Simulation summary

Formula & Space group & Case & Functional & Remark & ⟨v$_{F}$⟩ [10⁵ m/s] \\
\hline
cubic CrW$_{3}$ & Fm$\bar{3}$m & - & r2SCAN meta-GGA & doubtful & 4.008 \\
tetragonal AuTa & P4/nmm & - & r2SCAN meta-GGA & - & 5.526 \\
orthorhombic GaLuCaSi & Amm2 & - & SCAN & doubtful & 3.148 \\
tetragonal LiIr$_{2}$Zr & P4/mmm & constrained to the ZrIr$_{2}$Zn lattice & DFT (PBEsol) & doubtful & 4.492 \\
MgMoAu2 & P4/mmm & - & LAK & - & 5.700 \\
orthorhombic Rh$_{2}$Cr & Immm & - & r2SCAN+rVV10 & not the ground state; doubtful & 3.444 \\
rhombohedral GaAuCaBa & R3m & - & TM & doubtful & 3.534 \\
tetragonal CuLa$_{2}$Ca & P4/mmm & - & mBEEF & doubtful & 3.110 \\
tetragonal Au$_{2}$HfSr & P4/mmm & constrained to the SrHfPd$_{2}$ lattice & OFR2 & doubtful & 4.034 \\
tetragonal ZnAu$_{2}$Pt & P4mm & constrained to the NiAu$_{2}$Zn lattice & r2SCAN meta-GGA & doubtful: two programs disagree under PBEsol & 10.52 \\
tetragonal CoRbSe$_{2}$ & I$\bar{4}$m2 & - & OFR2 & doubtful & 3.126 \\
orthorhombic SnAuSb$_{2}$ & Cmmm & pressure: 2 GPa & DFT (PBEsol) & - & 9.561 \\
tetragonal PdAu & I4$_{1}$/amd & - & DFT (PBEsol) & - & 3.100 \\
CsCl-type iron monosilicide & - & (111)-plane biaxial strain: +2% & DFT (PBEsol) & doubtful & 1.556 \\
tetragonal Au$_{2}$SrBa & P4/mmm & - & LAK & doubtful & 4.472 \\
tetragonal SnInPd$_{2}$ & P4/mmm & - & DFT (PBEsol) & doubtful & 8.187 \\